According to r²SCAN, CrCuTe$_4$ in No. 10 has a minimum distance from Cu to its nearest neighbors of 2.565 angstrom and a distance from Cu to its farthest first-shell neighbor of 2.565 angstrom. At the GGA-PBEsol level, SrCu$_2$O$_3$ in No. 65 (remark: doubtful) shows a minimum distance from Cu to its nearest neighbors of 1.885 angstrom. According to HSE, Cu2Ga2STe3 in C2 has a minimum distance from Cu to its nearest neighbors of 2.320 angstrom and a distance from Cu to its farthest first-shell neighbor of 2.637 angstrom. According to r²SCAN, monoclinic copper germanium sulphide has a minimum distance from Cu to its nearest neighbors of 2.274 angstrom and a distance from Cu to its farthest first-shell neighbor of 2.304 angstrom.